Calculated properties

We ran a learned potential, which relaxed it where DFT didn't on ScTi3S6 (P1, No. 1) and found that its volume, as a learned potential alone relaxes it is 18.17 Å³ per atom, its formation energy, as a learned potential alone relaxes it is -1.685 eV per atom and its energy above rivals, as a learned potential alone relaxes it is 41 meV per atom.